DFT results

FeGeP (space group Pmn21) by DFT (r2SCAN) -> mass density 6.29 g/cm^3, energy above the convex hull of competing phases 261 meV atom⁻¹, cohesive energy 4.02 eV per atom, electronic density of states at the Fermi level N(EF) 0.34 per eV per atom
orthorhombic Cd3GaSb3 (space group No. 33) by r2SCAN+rVV10 -> mean atomic volume 30 Å³ per atom
orthorhombic KMn4AsSe3 (space group No. 26) by DFT (r2SCAN) -> formation energy per atom -0.8 eV per atom
κ-Co3AlC (space group No. 221) by DFT (r2SCAN) -> shear modulus 122.3 GPa, elastic modulus 310 GPa
monoclinic MnPb8O (space group No. 12) by DFT (r2SCAN) -> formation energy per atom -0.3 eV per atom
monoclinic La4Fe3O12 (space group No. 10) by r2SCAN+U -> mass density 6.47 g/cm^3, energy above the convex hull of competing phases 54 meV atom⁻¹, electronic density of states at the Fermi level N(EF) 0.03 per eV per atom
rhombohedral MgVI4 (space group No. 166) by r2SCAN+rVV10 -> formation energy per atom -1.0 eV per atom
orthorhombic Fe8CH (space group No. 71) by DFT (r2SCAN) -> maximum on-site magnetic moment 2.61 μ_B, magnetization 2.32 T, absolute value of the spin polarization at EF 0.0 %, min(E_non-FM) − EFM 240 meV per magnetic atom
P3O5F3 (space group P1) by r2SCAN+D4 -> mass density 2.61 g/cm^3, energy above the convex hull of competing phases 35 meV atom⁻¹
cubic GdPd2Sn (space group No. 225) by DFT-PBE -> shear modulus 12.3 GPa, elastic modulus 35 GPa
trigonal TlAuF4 (space group No. 144) by hybrid DFT (HSE06) -> computed Eg 3.0 eV
S3O5F6 (space group P1) by r2SCAN+D4 -> net magnetization 0.0 μB/atom